According to HSE03, the (100) facet of AgBa2O6Sb (I4/m, No. 87) (11.2 Å film) has a calculated smallest direct gap of 1.361 eV.
At the DFT-LDA level, VB (P21/m) shows an electronic DOS in a window of about ±0.4 eV centered on the Fermi energy of 0.332 states/eV per atom.
According to r²SCAN, the (010) facet of HfPd6Zn5 (Cmmm, No. 65) (12.0 Å film) (remark: doubtful) has an electronic DOS in a window of about ±0.2 eV centered on the Fermi energy of 0.531 states/eV per atom.
At the GGA-PBEsol level, a neutral Ca vacancy (next to 6 Au, 2 Ca and 6 Sn) in Ca2Au3Sn2 (C2/m) (42-atom cell) shows an electronic DOS in a window of about ±0.4 eV centered on the Fermi energy of 0.359 states/eV per atom.
At the r²SCAN level, a neutral Sn interstitial in Ba2ScSnO6 (Fm-3m) (30-atom cell) shows an electronic DOS in a window of about ±0.4 eV centered on the Fermi energy of 0.059 states/eV per atom.
At the r2SCAN+rVV10 level, the (010) surface of CrZrTaC3 (Imm2) (8.9 Å film) shows a WF of 3.99 eV.
At the HISS level, the (100) facet of AgBaFS (P4/nmm, No. 129) (16.8 Å film) shows a VBM depth below vacuum of 4.77 eV.
At the HSE level, a neutral missing Ge atom (v_Ge) in CrGeNi (Cmcm, No. 63) (24-atom cell, from the pure elements) (remark: doubtful: it includes the strain energy of another functional's geometry) shows a formation enthalpy of 1.31 eV.